Simulation summary

Q: What does PBE give for B1 N3 Sc2 in P63mc, no. 186?
A: The directional harmonic mean hole mass ⟨1/mh*⟩⁻¹ is 2.895 mₑ.

Task: estimate the PBEsol result for ordered In1.5Al0.5O3 in R32, no. 155 (R3-type order, 38% pairs of dissimilar atoms) (remark: doubtful).
Answer: directional harmonic mean hole mass ⟨1/mh*⟩⁻¹ 3.382 mₑ